tetragonal Cu4Hg8Ga3TaS16 in I-4, no. 82; r2SCAN meta-GGA; calculated density 6.42 g cm⁻³; decomposition energy (negative if stable) 86 meV atom⁻¹; cohesion energy 3.02 eV atom⁻¹; electronic density of states at the Fermi level N(E_F) 0.17 per eV per atom
MnSn2I6 in P-31m; r²SCAN+U+rVV10; calculated density 5.01 g cm⁻³; decomposition energy (negative if stable) 10 meV atom⁻¹
rhombohedral Sn3GeTe4 in R3m, no. 160; r²SCAN+rVV10; formation energy per atom -0.21 eV atom⁻¹
rock-salt BaTe in Fm-3m, (100) surface; r²SCAN+rVV10; surface formation energy 0.38 J m⁻²